Calculated properties

a learned potential run on amorphous Si–Ta–Al–O–N (26.4 at.% Si, 5.1 at.% Ta, 4.7 at.% Al, 46.6 at.% O and 17.2 at.% N) finished: specific mass = 3.389 g/cm³, number of atoms per unit volume = 73.652 atoms/nm³, average cation coordination number = 4.155
DFT-r2SCAN run on amorphous FeCoTa (atomic ratio Fe:Co:Ta = 76:13:11) (remark: a learned potential made the glass; some cells are partly ordered) finished: specific mass = 9.28 g/cm³
r2SCAN+rVV10 run on amorphous GeSbTeS (atomic ratio Ge:Sb:Te:S = 38:13:30:19) (remark: a learned potential made the glass) finished: gravimetric density = 5.057 g/cm³, elastic modulus = 30.039 GPa, mean coordination = 2.937, bond length averaged over all bonds = 2.613 angstrom, ΔE_f = -0.023 eV per atom
r2SCAN+rVV10 run on amorphous In–Sn–Ga–O (14.6 at.% In, 13.1 at.% Sn, 9.7 at.% Ga and 62.6 at.% O) (remark: a learned potential made the glass) finished: gravimetric density = 6.452 g/cm³, elastic modulus = 118.203 GPa, average cation coordination number = 5.505, bond length averaged over all bonds = 2.067 angstrom, ΔE_f = -1.826 eV per atom